formula  system  method  remark  Si-Cl bond distance [Å]  Si–Si bond length [Å]  shortest Si–Ge bond length [Å]  largest bonded Si–Ge distance [Å]
chlorine-passivated Si0.5Ge0.5(100)-2×1 surface (one Cl on each dimer atom)  surface Si atom (bonded to Cl, Si and 3 Ge; 2.9 Å below the adsorbate-free surface's top heavy atom) beside intact adsorbed pyridine, θ = 0.82 nm⁻²  r2SCAN+rVV10  one random arrangement of the alloy; a bond of the surface opens  2.28  2.36  2.40  2.61